Formula  System  Method  Remark  ΔBE_i(O 1s) vs. gas-phase Fe(CO)5 (O bonded to C), mean over 5 such atoms [eV]
α-cristobalite SiO2(101) with 4.9 single silanols per nm²  O atom (in C4FeO4; bonded to C; O-C 1.14 Å; one of 2 alike) of the adsorbed product of the step Fe(CO)5 → Fe(CO)4* + CO, coverage 0.61 per nm²  r²SCAN ΔSCF on r²SCAN+rVV10 geometries  not checked against measurements; the product may have lower forms  -0.19